Calculated properties

When orthorhombic TaMo₂ (space group Cmcm, #63) is calculated with r²SCAN, the formation energy per atom is -0.17 eV/atom.

We ran r²SCAN on orthorhombic Sr₂Cu₃Ge₅ (space group Ibam, #72) and found that its formation energy per atom is -0.36 eV/atom.

We ran r²SCAN+U on orthorhombic Cu₉Ta₁₆O₄₈ (space group Fmmm, #69) and found that its formation energy per atom is -2.63 eV/atom.

We ran r²SCAN on orthorhombic Ti₅VIr₄ (space group Pmma, #51) and found that its formation energy per atom is -0.77 eV/atom.

When tetragonal Na₂BaNp₂O₇ (space group I4/mmm, #139) is calculated with r²SCAN+U, the formation energy per atom is -2.95 eV/atom.

We ran r²SCAN on hexagonal DyAuSn (space group P6₃mc, #186) and found that its formation energy per atom is -0.92 eV/atom.

When trigonal Ti₄Al₂ON (space group P3̄m1, #164) is calculated with r²SCAN, the formation energy per atom is -1.44 eV/atom.

When YTiPd6 (space group P4/mmm) is calculated with r²SCAN, the formation energy per atom is -0.77 eV/atom.

When rhombohedral Y₂SbTe (space group R3̄m, #166) is calculated with r²SCAN+rVV10, the formation energy per atom is -1.53 eV/atom.

When monoclinic Tl₂HoErSe₄ (space group P2/m, #10) is calculated with r²SCAN+rVV10, the formation energy per atom is -1.60 eV/atom.

We ran r²SCAN on HfNiRhAu (space group Pmmm) and found that its formation energy per atom is -0.64 eV/atom.

We ran r²SCAN on rhombohedral Na₆PdP₂ (space group R3̄m, #166) and found that its formation energy per atom is -0.46 eV/atom.

We ran r²SCAN on orthorhombic MnRu₅Al₆ (space group Immm, #71) and found that its formation energy per atom is -0.73 eV/atom.

When Ag2RuO2F4 (space group C2/m) is calculated with r²SCAN+rVV10, the formation energy per atom is -1.28 eV/atom.

We ran r²SCAN on monoclinic Ti₃Pd₇ (space group C2/m, #12) and found that its formation energy per atom is -0.63 eV/atom.

We ran r²SCAN on tetragonal Ca₂RhPt₃Sn₄ (space group P4̄m2, #115) and found that its formation energy per atom is -0.77 eV/atom.